AcBi [Fm-3m, cubic], temperature: 300, mass of: Bi, mass: 74.9 | Boltzmann equation in r2SCAN, with Bi's mass set to 74.9 | lattice thermal conductivity anisotropy κ<sub>max</sub>/κ<sub>min</sub> at 300 K with one element's mass changed (BTE, r2SCAN) 1.00 | average frequency-normalised phonon broadening at 300 K from Boltzmann transport in r2SCAN with a modified mass for one element 0.70 % | coherence fraction κ<sub>C</sub>/(κ<sub>P</sub> + κ<sub>C</sub>) at 300 K from r2SCAN BTE calculations with one element's mass modified 0.00 % | relative weight of four-phonon processes in the scattering of heat-conducting phonons at 300 K after changing the mass of one atomic species (r2SCAN Boltzmann transport) 12.0 % | phonon MFP at 50% κ<sub>L</sub> accumulation at 300 K from the r2SCAN BTE with the atomic mass of one element modified 60.8 nm